r2SCAN+rVV10 predicts that Pb1 S2 [I4/mcm] has a density ρ of 6.42 g/cm^3, a formation energy with respect to competing phases of 27 meV atom⁻¹ and a crystal binding energy relative to isolated atoms of 3.51 eV/atom.
r2SCAN+rVV10 gives Ga4 In3 Pt3 [Im3̄m] (non-spin-polarized) a density ρ of 10.77 g/cm^3, a crystal binding energy relative to isolated atoms of 4.38 eV/atom and a density of states at the Fermi energy of 0.22 per eV per atom.